Ca2AlGeAs (P21/m) / r²SCAN / elastic constant (C46) 5.6 GPa
Rb2KAg3P2 (R-3m) / HSE06 / calculated band gap 2.02 eV
Ba4YU3O12 (C2/m) / r2SCAN+U / magnetisation 0.17 T
Li3Gd(BO3)2 (P21/c) / r²SCAN / largest spin moment within a sphere 6.87 μB / best other order less best altermagnet -0.2 meV per magnetic atom
AcRhPO (P4/nmm) / r²SCAN / quadrupole coupling size (O) 0.773 MHz / highest NQR line (O) 0.232 MHz
Ba4AuZn3 (Pmm2) / r²SCAN / interband ε2 (3 eV) 4.3 / interband ε2 (5 eV) 3.9
SrAg6Zn6 (Immm) / r²SCAN / resistivity times mean free path along worst axis 13.1 ×10⁻¹⁶ Ω m²
Na4U3OsN8 (R-3m) / r²SCAN / formation energy -0.89 eV per atom
BiGa2OF7 (Imm2) / HSE06 / calculated least direct gap 6.02 eV / calculated band gap with spin-orbit coupling 5.26 eV / calculated least direct gap with spin-orbit coupling 5.38 eV
C13H14BrNO4 (C2) / r2SCAN+rVV10 / distance to the next valence band 0.00 eV
trinickel boride (Ni3B) (Cmcm) / r²SCAN / plasma frequency 4.52 eV / rms Fermi velocity 3.41 ×10⁵ m/s / resistivity times mean free path 8.58 ×10⁻¹⁶ Ω m² / lowest plasma frequency 4.25 eV / highest plasma frequency 4.68 eV / resistivity times mean free path along best axis 8.17 ×10⁻¹⁶ Ω m²
PbEuTe2 (P4/mmm) / r2SCAN+rVV10 / magnetic moment 0.00 μB per atom
Ca8NiPd2 (Cm) / r²SCAN / resistivity times mean free path along worst axis 40.8 ×10⁻¹⁶ Ω m²
NbRh3In2 (P4/mmm) / r²SCAN / interband ε2 (3 eV) 13 / interband ε2 (5 eV) 10
V5Mo4Al (P4/mmm) / r²SCAN / states at the Fermi level 0.54 per eV per atom
Sc4Ru3Ag (R-3m) / r²SCAN / shear modulus 57.6 GPa / Young's modulus 151 GPa / Poisson ratio 0.31 / density 7.22 g/cm³ / hydrostatic bulk modulus 135 GPa / universal anisotropy index 0.14